Relaxed structures from a DFT study of HCN adsorbed on Si-terminated NbSi2(10-12) precovered with 3.9 Si per nm²

They can include metastable forms and reference structures, such as a clean host or a free molecule. Learned potentials proposed many of the starting structures, and made any amorphous part.

A slab (CHNNb27Si66), relaxed in rev-vdW-DF2 with the first 45 atoms held:
96
Lattice="14.3393 0 0 -4.658 10.7008 0 0 0 25" pbc="T T F"
Si 10.837 1.617 6
Si 6.56 2.243 6.037
Si -0.275 5.184 6
Si 9.787 5.81 6.037
Si 2.952 8.751 6
Si -1.325 9.377 6.037
Si 13.782 0.504 6.487
Si 2.67 4.071 6.487
Si 5.897 7.638 6.487
Nb 8.364 0.541 6.881
Si 4.105 1.081 6.863
Nb 11.592 4.108 6.881
Si 7.332 4.648 6.863
Nb 0.479 7.674 6.881
Si 10.559 8.215 6.863
Nb 0.284 2.986 7.313
Nb 3.511 6.553 7.313
Nb 6.738 10.12 7.313
Nb 1.702 0.082 7.744
Nb 4.929 3.648 7.744
Nb 8.156 7.215 7.744
Si 9.119 3.031 7.763
Si -1.993 6.598 7.763
Si 1.234 10.165 7.763
Si 12.238 1.901 8.138
Si 1.126 5.468 8.138
Si 4.353 9.035 8.138
Si 6.803 2.023 8.588
Si 2.526 2.649 8.626
Si 10.03 5.59 8.588
Si 5.753 6.216 8.626
Si -1.082 9.157 8.588
Si 8.981 9.783 8.626
Si 9.748 0.911 9.076
Si -1.364 4.478 9.076
Si 1.863 8.045 9.076
Nb 4.331 0.947 9.47
Si 0.071 1.487 9.451
Nb 7.558 4.514 9.47
Si 3.298 5.054 9.451
Nb 10.785 8.081 9.47
Si 6.525 8.621 9.451
Nb 10.589 3.393 9.901
Nb -0.523 6.96 9.901
Nb 2.704 10.526 9.901
Nb 11.995 0.486 10.324
Nb 0.876 4.054 10.341
Nb 4.122 7.621 10.32
Si 5.108 3.431 10.357
Si 8.319 7.032 10.353
Si -2.815 10.597 10.352
Si 8.218 2.278 10.726
Si 11.469 5.85 10.719
Si 0.366 9.409 10.703
Si 6.032 6.002 11.125
Si 2.714 2.42 11.182
Si 12.828 3.067 11.237
Si 1.721 6.61 11.161
Si 9.237 9.601 11.179
Si 4.948 10.151 11.166
Si 8.99 4.92 11.513
Si -2.074 8.471 11.467
Si 5.737 1.294 11.696
Nb 0.262 1.377 12.028
Si 10.371 1.923 12.069
Nb 3.574 4.968 12.06
Nb 6.765 8.46 12.054
Si -0.671 5.468 12.158
Si 2.512 9.091 12.19
Nb 3.362 0.203 12.416
Nb 9.885 7.378 12.429
Nb 6.61 3.742 12.543
Nb 11.134 4.463 12.88
Nb 0.045 8.042 12.906
Si 12.124 0.308 13.011
Nb 8.02 0.874 12.953
Si 1.275 4.007 13.003
Si 4.259 7.496 12.982
Si 4.151 2.676 13.193
Si 6.159 6.12 13.54
Si 1.97 6.482 13.593
Si 5.118 9.792 13.592
Si 12.682 2.534 13.724
Si -2.538 8.86 13.723
Si 9.381 9.69 13.707
Si 0.95 10.417 13.696
Si 9.024 3.173 13.762
Si 8.646 5.481 13.832
Si -2.052 6.551 13.904
Si 1.531 0.566 14.233
Si 7.943 7.742 14.457
Si 6.19 1.898 14.576
Si 0.467 2.627 14.719
N 8.98 1.925 14.976
C 7.834 1.37 15.342
H 7.863 0.528 16.056

A slab (CHNNb27Si66), relaxed in rev-vdW-DF2 with the first 45 atoms held:
96
Lattice="14.3393 0 0 -4.658 10.7008 0 0 0 25" pbc="T T F"
Si 10.837 1.617 6
Si 6.56 2.243 6.037
Si -0.275 5.184 6
Si 9.787 5.81 6.037
Si 2.952 8.751 6
Si -1.325 9.377 6.037
Si 13.782 0.504 6.487
Si 2.67 4.071 6.487
Si 5.897 7.638 6.487
Nb 8.364 0.541 6.881
Si 4.105 1.081 6.863
Nb 11.592 4.108 6.881
Si 7.332 4.648 6.863
Nb 0.479 7.674 6.881
Si 10.559 8.215 6.863
Nb 0.284 2.986 7.313
Nb 3.511 6.553 7.313
Nb 6.738 10.12 7.313
Nb 1.702 0.082 7.744
Nb 4.929 3.648 7.744
Nb 8.156 7.215 7.744
Si 9.119 3.031 7.763
Si -1.993 6.598 7.763
Si 1.234 10.165 7.763
Si 12.238 1.901 8.138
Si 1.126 5.468 8.138
Si 4.353 9.035 8.138
Si 6.803 2.023 8.588
Si 2.526 2.649 8.626
Si 10.03 5.59 8.588
Si 5.753 6.216 8.626
Si -1.082 9.157 8.588
Si 8.981 9.783 8.626
Si 9.748 0.911 9.076
Si -1.364 4.478 9.076
Si 1.863 8.045 9.076
Nb 4.331 0.947 9.47
Si 0.071 1.487 9.451
Nb 7.558 4.514 9.47
Si 3.298 5.054 9.451
Nb 10.785 8.081 9.47
Si 6.525 8.621 9.451
Nb 10.589 3.393 9.901
Nb -0.523 6.96 9.901
Nb 2.704 10.526 9.901
Nb 11.983 0.477 10.345
Si 8.342 7.026 10.339
Si 5.092 3.469 10.362
Nb 0.882 4.041 10.361
Nb 4.119 7.618 10.375
Si -2.787 10.613 10.374
Si 8.231 2.278 10.694
Si 11.47 5.838 10.708
Si 0.346 9.409 10.709
Si 6.088 6.029 11.076
Si 2.771 2.419 11.179
Si 12.825 3.051 11.243
Si 1.699 6.62 11.196
Si 9.249 9.599 11.153
Si 4.952 10.077 11.219
Si 5.778 1.352 11.503
Si 9.017 4.906 11.494
Si -2.101 8.495 11.472
Si 10.342 1.924 12.036
Nb 6.9 8.478 12.033
Nb 0.251 1.352 12.059
Nb 3.592 5.003 12.096
Si -0.725 5.467 12.113
Si 2.459 9.103 12.113
Nb 9.885 7.347 12.427
Nb 3.401 0.233 12.518
Nb 6.66 3.785 12.466
Nb 7.941 0.881 12.894
Nb 11.115 4.416 12.907
Nb -0.019 8 12.884
Si 12.07 0.318 13.027
Si 1.211 4.036 13.029
Si 3.846 7.463 13.186
Si 3.555 2.773 13.465
Si 5.869 5.901 13.466
Si 12.704 2.548 13.739
Si 1.763 6.353 13.671
Si -2.54 8.857 13.734
Si 9.318 9.631 13.664
Si 5.208 10.079 13.681
Si 9.029 3.038 13.828
Si 8.572 5.375 13.76
Si -2.126 6.542 13.85
Si 5.587 1.695 13.858
Si 1.109 10.065 13.914
N 6.399 7.54 14.014
Si 1.466 0.486 14.3
C 5.149 8.288 14.396
Si 8.145 7.661 14.678
Si 0.485 2.61 14.758
H 4.891 8.19 15.468

A slab (CHNNb27Si66), relaxed in rev-vdW-DF2 with the first 45 atoms held:
96
Lattice="14.3393 0 0 -4.658 10.7008 0 0 0 25" pbc="T T F"
Si 10.837 1.617 6
Si 6.56 2.243 6.037
Si -0.275 5.184 6
Si 9.787 5.81 6.037
Si 2.952 8.751 6
Si -1.325 9.377 6.037
Si 13.782 0.504 6.487
Si 2.67 4.071 6.487
Si 5.897 7.638 6.487
Nb 8.364 0.541 6.881
Si 4.105 1.081 6.863
Nb 11.592 4.108 6.881
Si 7.332 4.648 6.863
Nb 0.479 7.674 6.881
Si 10.559 8.215 6.863
Nb 0.284 2.986 7.313
Nb 3.511 6.553 7.313
Nb 6.738 10.12 7.313
Nb 1.702 0.082 7.744
Nb 4.929 3.648 7.744
Nb 8.156 7.215 7.744
Si 9.119 3.031 7.763
Si -1.993 6.598 7.763
Si 1.234 10.165 7.763
Si 12.238 1.901 8.138
Si 1.126 5.468 8.138
Si 4.353 9.035 8.138
Si 6.803 2.023 8.588
Si 2.526 2.649 8.626
Si 10.03 5.59 8.588
Si 5.753 6.216 8.626
Si -1.082 9.157 8.588
Si 8.981 9.783 8.626
Si 9.748 0.911 9.076
Si -1.364 4.478 9.076
Si 1.863 8.045 9.076
Nb 4.331 0.947 9.47
Si 0.071 1.487 9.451
Nb 7.558 4.514 9.47
Si 3.298 5.054 9.451
Nb 10.785 8.081 9.47
Si 6.525 8.621 9.451
Nb 10.589 3.393 9.901
Nb -0.523 6.96 9.901
Nb 2.704 10.526 9.901
Nb 11.992 0.479 10.329
Nb 0.884 4.035 10.341
Nb 4.12 7.625 10.328
Si 5.09 3.456 10.357
Si 8.332 7.025 10.375
Si -2.788 10.605 10.393
Si 8.231 2.285 10.734
Si 11.465 5.849 10.728
Si 0.36 9.4 10.706
Si 6.041 6 11.115
Si 2.772 2.409 11.192
Si 12.824 3.055 11.241
Si 1.721 6.605 11.164
Si 9.241 9.588 11.181
Si 4.936 10.16 11.182
Si 5.82 1.342 11.506
Si 8.997 4.902 11.519
Si -2.089 8.477 11.486
Nb 0.274 1.37 12.038
Nb 6.725 8.477 11.98
Si 10.369 1.895 12.069
Nb 3.579 4.97 12.065
Si -0.692 5.458 12.129
Si 2.487 9.046 12.084
Nb 3.471 0.22 12.528
Nb 6.621 3.766 12.485
Nb 9.854 7.368 12.529
Nb 8.008 0.803 12.928
Nb 11.116 4.424 12.902
Nb 0.038 7.982 12.896
Si 12.105 0.273 13.012
Si 1.239 4.041 12.995
Si 4.239 7.595 13.009
Si 3.716 2.804 13.424
Si 6.04 6.07 13.531
Si 1.975 6.445 13.599
Si 12.668 2.5 13.715
Si 9.475 9.769 13.66
Si 9.022 3.009 13.831
Si 8.545 5.337 13.785
Si -2.472 8.861 13.768
Si 5.671 1.638 13.867
Si -2.088 6.538 13.872
Si 5.23 9.78 13.867
Si 1.209 10.015 13.921
Si 7.808 7.772 14.216
Si 1.58 0.609 14.272
Si 0.456 2.652 14.715
N 5.84 9.314 15.495
C 6.853 8.578 15.724
H 7.152 8.351 16.762

A slab (CHNNb27Si66), relaxed in rev-vdW-DF2 with the first 45 atoms held:
96
Lattice="14.3393 0 0 -4.658 10.7008 0 0 0 25" pbc="T T F"
Si 10.837 1.617 6
Si 6.56 2.243 6.037
Si -0.275 5.184 6
Si 9.787 5.81 6.037
Si 2.952 8.751 6
Si -1.325 9.377 6.037
Si 13.782 0.504 6.487
Si 2.67 4.071 6.487
Si 5.897 7.638 6.487
Nb 8.364 0.541 6.881
Si 4.105 1.081 6.863
Nb 11.592 4.108 6.881
Si 7.332 4.648 6.863
Nb 0.479 7.674 6.881
Si 10.559 8.215 6.863
Nb 0.284 2.986 7.313
Nb 3.511 6.553 7.313
Nb 6.738 10.12 7.313
Nb 1.702 0.082 7.744
Nb 4.929 3.648 7.744
Nb 8.156 7.215 7.744
Si 9.119 3.031 7.763
Si -1.993 6.598 7.763
Si 1.234 10.165 7.763
Si 12.238 1.901 8.138
Si 1.126 5.468 8.138
Si 4.353 9.035 8.138
Si 6.803 2.023 8.588
Si 2.526 2.649 8.626
Si 10.03 5.59 8.588
Si 5.753 6.216 8.626
Si -1.082 9.157 8.588
Si 8.981 9.783 8.626
Si 9.748 0.911 9.076
Si -1.364 4.478 9.076
Si 1.863 8.045 9.076
Nb 4.331 0.947 9.47
Si 0.071 1.487 9.451
Nb 7.558 4.514 9.47
Si 3.298 5.054 9.451
Nb 10.785 8.081 9.47
Si 6.525 8.621 9.451
Nb 10.589 3.393 9.901
Nb -0.523 6.96 9.901
Nb 2.704 10.526 9.901
Nb 12 0.483 10.319
Nb 0.883 4.035 10.337
Si 5.097 3.47 10.368
Si 8.325 7.028 10.371
Nb 4.127 7.628 10.357
Si -2.793 10.607 10.385
Si 8.218 2.294 10.713
Si 11.473 5.848 10.714
Si 0.365 9.4 10.709
Si 6.045 6.006 11.134
Si 2.778 2.416 11.185
Si 12.831 3.046 11.235
Si 1.719 6.605 11.173
Si 9.243 9.591 11.196
Si 4.952 10.158 11.177
Si 5.793 1.347 11.502
Si 9.014 4.91 11.495
Si -2.076 8.486 11.473
Nb 0.278 1.369 12.033
Si 10.349 1.892 12.034
Nb 3.55 4.949 12.058
Si -0.702 5.475 12.129
Nb 6.78 8.484 12.072
Si 2.507 9.052 12.121
Nb 3.436 0.214 12.514
Nb 6.657 3.787 12.499
Nb 9.894 7.341 12.465
Nb 7.982 0.83 12.886
Nb 11.154 4.447 12.871
Nb 0.042 7.987 12.894
Si 12.191 0.33 12.97
Si 1.208 4.013 12.99
Si 4.191 7.479 13.063
Si 3.578 2.782 13.478
Si 6.121 6.113 13.553
Si 1.899 6.361 13.613
Si 12.706 2.528 13.744
Si -2.508 8.829 13.731
Si 9.366 9.637 13.743
Si 5.119 9.737 13.654
Si 8.613 5.305 13.785
Si 5.618 1.692 13.858
Si 9.182 2.972 13.896
Si -2.053 6.512 13.927
Si 1.086 10.077 13.876
Si 1.518 0.509 14.27
Si 7.973 7.654 14.427
N 9.155 0.216 14.702
Si 0.5 2.607 14.735
C 8.82 1.483 15.011
H 8.123 1.615 15.856

A slab (CHNNb27Si66), relaxed in rev-vdW-DF2 with the first 45 atoms held:
96
Lattice="14.3393 0 0 -4.658 10.7008 0 0 0 25" pbc="T T F"
Si 10.837 1.617 6
Si 6.56 2.243 6.037
Si -0.275 5.184 6
Si 9.787 5.81 6.037
Si 2.952 8.751 6
Si -1.325 9.377 6.037
Si 13.782 0.504 6.487
Si 2.67 4.071 6.487
Si 5.897 7.638 6.487
Nb 8.364 0.541 6.881
Si 4.105 1.081 6.863
Nb 11.592 4.108 6.881
Si 7.332 4.648 6.863
Nb 0.479 7.674 6.881
Si 10.559 8.215 6.863
Nb 0.284 2.986 7.313
Nb 3.511 6.553 7.313
Nb 6.738 10.12 7.313
Nb 1.702 0.082 7.744
Nb 4.929 3.648 7.744
Nb 8.156 7.215 7.744
Si 9.119 3.031 7.763
Si -1.993 6.598 7.763
Si 1.234 10.165 7.763
Si 12.238 1.901 8.138
Si 1.126 5.468 8.138
Si 4.353 9.035 8.138
Si 6.803 2.023 8.588
Si 2.526 2.649 8.626
Si 10.03 5.59 8.588
Si 5.753 6.216 8.626
Si -1.082 9.157 8.588
Si 8.981 9.783 8.626
Si 9.748 0.911 9.076
Si -1.364 4.478 9.076
Si 1.863 8.045 9.076
Nb 4.331 0.947 9.47
Si 0.071 1.487 9.451
Nb 7.558 4.514 9.47
Si 3.298 5.054 9.451
Nb 10.785 8.081 9.47
Si 6.525 8.621 9.451
Nb 10.589 3.393 9.901
Nb -0.523 6.96 9.901
Nb 2.704 10.526 9.901
Nb 11.998 0.488 10.331
Nb 0.876 4.036 10.325
Si 5.1 3.467 10.38
Si 8.324 7.024 10.359
Nb 4.115 7.606 10.351
Si -2.796 10.602 10.388
Si 8.236 2.297 10.73
Si 11.454 5.84 10.718
Si 0.356 9.408 10.736
Si 2.778 2.435 11.149
Si 6.036 6.017 11.143
Si 12.826 3.048 11.24
Si 1.716 6.596 11.164
Si 9.256 9.59 11.162
Si 4.941 10.149 11.178
Si 5.828 1.351 11.461
Si 8.999 4.897 11.511
Si -2.07 8.461 11.475
Nb 0.271 1.358 12.046
Si 10.36 1.908 12.083
Nb 3.525 4.893 12.076
Si -0.75 5.506 12.119
Nb 6.797 8.496 12.065
Si 2.488 9.05 12.082
Nb 9.881 7.338 12.462
Nb 3.418 0.233 12.551
Nb 6.522 3.82 12.649
Nb 7.972 0.815 12.897
Nb 11.125 4.415 12.903
Nb 0.056 7.982 12.914
Si 12.105 0.3 13.009
Si 1.126 4.014 12.96
Si 4.252 7.473 13.063
Si 6.257 6.29 13.548
Si 3.018 2.601 13.57
Si 1.923 6.369 13.594
Si 5.083 9.802 13.619
Si 12.67 2.504 13.741
Si -2.497 8.807 13.734
Si 9.317 9.627 13.666
Si 5.478 1.35 13.766
Si 9.002 3.003 13.833
Si 8.633 5.351 13.796
Si -2.084 6.5 13.94
C 4.439 3.764 14.117
Si 1.428 9.821 14.136
Si 1.431 0.424 14.327
N 5.609 3.005 14.339
Si 8.035 7.676 14.528
Si 0.49 2.587 14.759
H 4.283 4.562 14.859
